Simulation summary

wet chemical oxidation of the Cd-Se bond in CdSe (cluster model Cd(OH)(H2O)2-SeH) by aqueous Br2, 3 more waters included explicitly, 1 mol dm⁻³ etchant, oxidation proceeds stepwise by LC-ωPBE-D3(BJ)/SMD//B3LYP-D4 (remark: this method missed its lab check; includes the metal's uptake of water; the metal may hold too few waters) => ΔG of the reactant complex vs. separated reactants (25 °C) 7.7 kJ/mol, ΔG(Int2) relative to separated reactants at 25 °C, with intact bond and no new group except water on the metal following oxidant splitting -88.6 kJ/mol, Gibbs energy of the third intermediate relative to the separated reactants (with the bond whole and no new group other than water on the metal after the oxidant has split, 25 °C) -93.6 kJ/mol, G(TS4) − G(separated reactants) for Cd–Br bond formation at 25 °C -90.5 kJ/mol, Gibbs energy of the fourth intermediate relative to the separated reactants (with the bond whole and a new group other than water on the metal after the oxidant has split, 25 °C) -108.7 kJ/mol, Gibbs free energy of the product complex relative to the separated reactants at 25 °C -166.8 kJ/mol